DFT results

VSb2Se4 (P-1, no. 2)
functional: rVV10
unit cell dimension a: 4.006 Å
b: 6.888 Å
lattice parameter c: 14.33 Å

Sc5Pd4Au (P4/mmm, no. 123), (101) face, t_film = 12.8 Å
functional: r2SCAN+SOC
remark: doubtful: it includes the strain energy of another functional's geometry
surface energy γ: 1.65 J/m^2

Sn4P7N (R3, no. 146)
functional: SG4
calculated energy gap: 0.00 eV

Pb5CdS6 (P-3m1, no. 164), (10-10) face, t_film = 3.6 Å
functional: PBEsol
electron affinity: 3.68 eV

Zn2GeSi2O8 (C2/m, no. 12)
functional: r²SCAN
heat of formation: -2.23 eV/atom

AcZn2VN4 (I-42m, no. 121), neutral vanadium antisite on the Ac site, 32-site supercell
functional: r²SCAN
remark: doubtful
maximum spin magnetic moment on a single atom: 1.452 μ_B

Ti2AlC MAX phase (P63/mmc), Si substituting for C, 1 in 8
functional: HSE06
N(E) within ~0.4 eV of E_F: 0.300 states/eV per atom

LaYSbO2 (I4mm, no. 107), neutral La antisite on the Y site, 25-site supercell
functional: rev-vdW-DF2
N(E) within ~0.4 eV of E_F: 0.164 states/eV per atom

gallium(II) sulfide (C2/m, no. 12), neutral missing Ga atom (site 1 of 3), 36-site supercell
functional: r2SCAN+D3(BJ)
mean outward displacement of first-shell atoms from the defect site: 0.171 Å
displacement d_max of the most displaced host atom: 0.413 Å

HfW2TiSi4 (Pm, no. 6), Ti-site Ta, substituted fraction x = 1/4
functional: HISS
N(E) within ~0.4 eV of E_F: 0.195 states/eV per atom

MoSn4S10 (C2/m, no. 12), freestanding sheet, 2-layer-thick film
functional: HSE06
maximum spin magnetic moment on a single atom: 1.430 μ_B

BaGeP2 (I-42d, no. 122)
functional: HISS
effective mass of electrons: 0.34 m₀

Y3Ni2Zn (P4/mmm, no. 123), (101) face, t_film = 6.5 Å
functional: HSE06
workfunction: 3.45 eV

Tl2ReBr6 (C2/m, no. 12), freestanding sheet, 2-layer-thick film
functional: SCAN
remark: not the ground state
magnetic moment: 0.33 Bohr magnetons per atom

Pt5Se8Te2 (P3m1), As substituting for Se (site 5 of 8), 1 in 24
functional: r2SCAN+D3(BJ)
N(E) within ~0.4 eV of E_F: 0.261 states/eV per atom

Ti7Nb3 (C2/m, no. 12), (110) face, t_film = 13.0 Å
functional: r²SCAN
remark: doubtful: it includes the strain energy of another functional's geometry
surface energy γ: 2.08 J/m^2